DFT results

- bcc In(001), 9.5 Å slab: revPBE vacuum work function 3.73 eV [lab value: In (I4/mmm): work function 4.2 eV (clean surface in vacuum)]
- Cs2PdI6 (space group I4/mmm), (100) surface, 9.2 Å film: r2SCAN E<sub>vac</sub> − E<sub>CBM</sub> 5.05 eV
- La4Hf3TiO14 (space group R-3m): PBE volume per atom 14.1 A^3/atom
- monoclinic In<sub>6</sub>Ga<sub>2</sub>PAs<sub>7</sub> (space group Pm, No. 6), magnesium substitutional on gallium (Mg<sub>Ga</sub>) (next to 3 As and 1 P), sublattice concentration 1/4: r2SCAN+rVV10 computed largest energy gap near the Fermi level 0.457 eV, computed E<sub>LUMO</sub> − E<sub>HOMO</sub> 0.000 eV